Ga3PAs2 in I4/mmm was studied in DFT-HSE06 (remark: doubtful: it includes the strain energy of another functional's geometry), where its formation energy per atom equals -0.01 eV atom⁻¹.
Hf$_2$Zr$_3$TaCu$_2$ in No. 107 was studied in DFT-r2SCAN, where its formation energy per atom equals -0.01 eV atom⁻¹.
Within DFT-r2SCAN, FeCo2Ni5 in P2/m is found to have a formation energy per atom of -0.03 eV atom⁻¹.
Within DFT-PBEsol, Cd$_2$HgMgSe$_4$ in No. 25 is found to have a formation energy per atom of -0.63 eV atom⁻¹.
Within WC, ordered MgSe$_{0.5}$Te$_{0.5}$ in No. 166 is found to have a formation energy per atom of -1.08 eV atom⁻¹.
Mg$_2$PdNi in No. 123 was studied in DFT-HSE06 (remark: doubtful: it includes the strain energy of another functional's geometry), where its formation energy per atom equals -0.50 eV atom⁻¹.
Within DFT-PBEsol, Cs4HFBr2 in P2/m is found to have a formation energy per atom of -1.64 eV atom⁻¹.
TiVB$_4$ in No. 191 was studied in OFR2, where its formation energy per atom equals -0.90 eV atom⁻¹.
YCuZn in No. 12 was studied in DFT-PBEsol, where its formation energy per atom equals -0.33 eV atom⁻¹.
As measured, Mn3Si (Fm-3m) has a formation enthalpy of -136.8 kJ/mol. Within DFT-r2SCAN, D03 Mn$_3$Si (remark: doubtful: the run may have ended in a false, metastable or unconverged electronic or spin state) is found to have a formation energy per atom of -0.13 eV atom⁻¹.
Within MACE-MPA-0 (machine-learned potential), Y$_2$RuNiZn in No. 44 is found to have a formation energy per atom of -0.43 eV atom⁻¹.
Within OFR2, TiNbRu$_2$ in No. 123 is found to have a formation energy per atom of -0.48 eV atom⁻¹.
Within DFT-HSE06, TaCuAg in No. 129 (remark: doubtful: it includes the strain energy of another functional's geometry) is found to have a formation energy per atom of 0.10 eV atom⁻¹.
Within vdW-DF-cx, Ag$_4$CaP$_2$ in No. 166 (remark: doubtful: it includes the strain energy of another functional's geometry) is found to have a formation energy per atom of -0.28 eV atom⁻¹.
Within LAK, Pb$_4$SbBiO in No. 107 (remark: doubtful: it includes the strain energy of another functional's geometry) is found to have a formation energy per atom of -0.32 eV atom⁻¹.
Within r2SCAN+D3(BJ), AlTe in No. 12 is found to have a formation energy per atom of -0.43 eV atom⁻¹.
Within r2SCAN+D3(BJ), zinc blende InBi is found to have a formation energy per atom of -0.06 eV atom⁻¹.
Within SOGGA, KNa$_2$Au$_3$SbAs in No. 160 is found to have a formation energy per atom of -0.34 eV atom⁻¹.
K$_2$ThSnSe$_3$S in No. 6 was studied in r2SCAN+D3(BJ)-ATM (remark: doubtful: it includes the strain energy of another functional's geometry), where its formation energy per atom equals -1.54 eV atom⁻¹.
Within SevenNet-0 (machine-learned potential), ScInO in R-3m (remark: doubtful: it relaxed to a cell whose proportions differ from the given one's by over 8%) is found to have a formation energy per atom of -1.96 eV atom⁻¹.
Within SevenNet-l3i5 (machine-learned potential), MoCuAl$_2$ in No. 123 is found to have a formation energy per atom of -0.23 eV atom⁻¹.
Mo2SSe3 in C2/m was studied in HSE06+D3(BJ), where its formation energy per atom equals -0.84 eV atom⁻¹.
Within DFT-HSE06, Ru4NiPdAl4 in Amm2 is found to have a formation energy per atom of -0.53 eV atom⁻¹.
Within DFT-r2SCAN, Co$_2$Ga$_3$ in No. 164 is found to have a formation energy per atom of -0.17 eV atom⁻¹.